DFT results

## orthorhombic BiIn (space group Pmmn), (010)-oriented surface, 11.3 Å film
DFT (PBEsol) results
remark: doubtful
specific surface energy: 0.42 J/m^2

## orthorhombic RuTa11 (space group Immm), (001)-oriented surface, 6.9 Å film
SevenNet-0 (machine-learned potential) results
specific surface energy: 2.52 J/m^2

## orthorhombic Pd5Te (space group Cmmm), (100)-oriented surface, 8.1 Å film
r²SCAN+SOC results
remark: doubtful: it includes the strain energy of another functional's geometry
specific surface energy: 1.22 J/m^2

## monoclinic GaBaLiP2 (space group C2/m), (001)-oriented surface, 8.3 Å film
r2SCAN meta-GGA results
specific surface energy: 0.53 J/m^2

## Cu2ZnSiO4 (space group C2/m), (010) surface, 7.0 Å film
r²SCAN+rVV10 results
specific surface energy: 1.09 J/m^2

## CsSnF2Br (space group Cm), (010) surface, 10.7 Å film
r2SCAN meta-GGA results
remark: doubtful: it includes the strain energy of another functional's geometry
specific surface energy: 0.11 J/m^2

## tetragonal Pt3Co (space group P4/mmm), (110)-oriented surface, 3.8 Å film
PET-OMat-S (machine-learned potential) results
specific surface energy: 2.03 J/m^2

## tetragonal Au2InSb (space group P4/mmm), (110)-oriented surface, 11.2 Å film
HISS results
remark: doubtful: it includes the strain energy of another functional's geometry
specific surface energy: 0.36 J/m^2